Computed values

Within optB88-vdW, the (100) surface of Pb3CdS4 (Imm2) (4.1 Å film) is found to have an ionization energy of 5.0 eV.

Pb7Se6Te(100) surface (C2/m, no. 12) (film thickness 13.6 Å) was studied in r²SCAN+SOC, where its ionization energy equals 4.7 eV.

Mn substituting for Ti in Ti3Sn (Pm-3m) (1 in 24) was studied in BEEF-vdW (remark: doubtful: the result may owe much to the strain of another method's geometry), where its total magnetic moment per cell equals 2.158 μ_B.

Within PBEsol, Co7Pt6 (R-3m, no. 166) is found to have a lowest zone-center optical phonon frequency (negative if imaginary) of 44.92 cm^-1.

Within PBEsol, AuAg8(100) surface (I4/mmm, no. 139) (film thickness 8.6 Å) is found to have a calculated band gap E_g of 0.0 eV.

Within optB88-vdW, S at the Te position (S_Te) (site 1 of 2) in NbW3Se6Te2 (P3m1, no. 156) (1 in every 8 substituted) is found to have a density of electronic states g(E) within roughly 0.4 eV on either side of the Fermi level of 0.272 states/eV per atom.

Within HSE06, orthorhombic MnAl6 is found to have a density of electronic states g(E) within roughly 0.4 eV on either side of the Fermi level of 0.217 states/eV per atom.

Within HSE06, neutral antisite Si on the Sn sublattice (Si_Sn) (site 2 of 3) in Sn3Ge2Si3 (Pmm2, no. 25) (32-site supercell, all Δμ = 0 relative to the elemental phases) (remark: doubtful: it includes the strain energy of another functional's geometry) is found to have a formation energy of 0.0 eV.

Within PBEsol, FeIr2Pd(11-20) surface (R3m, no. 160) (film thickness 4.0 Å) is found to have a vacuum work function of 4.7 eV.

Within r²SCAN, Mg5ZnS5Se (R3, no. 146) is found to have a volume per atom of 23 Å³ per atom.

Within LDA, LiTlSe2(110) surface (I-42d, no. 122) (film thickness 4.2 Å) is found to have a calculated band gap E_g of 1.5 eV.

Within PBEsol, BaPd2Au(10-10) surface (R-3m, no. 166) (film thickness 5.3 Å) is found to have a γ_surf of 1.1 J m⁻².

Within HSE06, Ni2AuSn4(11-20) surface (R-3m, no. 166) (film thickness 10.5 Å) is found to have a vacuum work function of 4.5 eV.

MgInVCl6 (P312, no. 149) was studied in r²SCAN+rVV10 (remark: doubtful: the result may have an error that comes from the set-up or the analysis), where its maximum atom-resolved spin moment equals 2.280 μ_B.

Within PBEsol, Li2Ga2SeTe3 (C2, no. 5) is found to have a mean Ga–neighbor distance (4 nearest neighbors) of 2.574 Å.

Within PBEsol, Si at the Ge position (Si_Ge) in skutterudite SrPt4Ge12 (1 in every 24 substituted) is found to have a density of electronic states g(E) within roughly 0.4 eV on either side of the Fermi level of 0.476 states/eV per atom.

Within r²SCAN, Ta at the vanadium position (Ta_V) (site 2 of 2) in V4MnIr5 (P4/mmm, no. 123) (12.5% Ta doping) (remark: doubtful) is found to have a total magnetic moment per cell of 13.72 μ_B and a maximum atom-resolved spin moment of 3.651 μ_B.

Within r²SCAN+rVV10, a neutral Mo vacancy (site 2 of 3) in NbMo3Se6Te2 (P3m1) (36-atom cell, from the pure elements) is found to have a formation energy of 4.1 eV.

Within r²SCAN, neutral antisite Zr on the Ir sublattice (Zr_Ir) (14-fold site) in ZrIr (P21/m, no. 11) (supercell of 32 atoms) is found to have a mean outward NN displacement Δr around the defect of 0.021 Å and a largest displacement of a host atom of 0.205 Å.

A neutral Mg-on-Ga antisite in MgPt2Zn2Ga2 (R-3m) (28-atom cell, from the pure elements) was studied in HSE06 (remark: doubtful: it includes the strain energy of another functional's geometry), where its formation energy equals 0.0 eV.

A neutral Co-site vacancy (V_Co) (next to 12 Co, 3 Mo and 1 Ta) in Ta2MoCo8Ni (P3m1, no. 156) (supercell of 36 atoms) was studied in r²SCAN, where its density of electronic states g(E) within roughly 0.4 eV on either side of the Fermi level equals 1.067 states/eV per atom, its spin polarization near E_F equals -18.54 %, its total magnetic moment per cell equals 39.53 μ_B and its maximum atom-resolved spin moment equals 1.800 μ_B.

Within PBEsol+D3, Cd2HgZn2S5 (Cm, no. 8) is found to have a calculated largest gap near E_F of 1.016 eV and a calculated energy of the lowest unoccupied state relative to the highest occupied state of 1.016 eV.

Within rev-vdW-DF2+SOC, MoCoNi(11-20) surface (P3m1, no. 156) (film thickness 3.9 Å) (remark: doubtful: it includes the strain energy of another functional's geometry) is found to have a γ_surf of 2.5 J m⁻².

The (100) surface of Rh4Pt5 (I4/mmm) (8.2 Å film) was studied in TASK, where its vacuum work function equals 4.2 eV.